Computed values

Compound  Space group  Case  Method  Result
rhombohedral AlYF6  R-3  (01-12) surface plane  r2SCAN  surface energy 0.8 J m⁻²
monoclinic AlGa2Mg6LiTe9  P2/c  -  r²SCAN+rVV10  cell volume per atom 32 Å³ per atom
monoclinic Mo2NaKO4  C2/m  -  r²SCAN+U  maximum local magnetic moment 1.74 μ_B; saturation magnetization 0.00 T; lowest energy among non-FM spin configurations, referenced to FM -80 meV per magnetic atom
trigonal W2Cd2K2Te4Br3Cl3  P3  -  r²SCAN+rVV10  ρ 5.49 g/cc; crystal binding energy relative to isolated atoms 3.44 eV atom⁻¹